At the LAK level, Zr2Fe2GeSb (space group I-42d) (spins alternating (001) planes) (remark: doubtful: it includes the strain energy of another functional's geometry) shows an energy relative to the ferromagnetic start of 26.93 meV per Fe atom.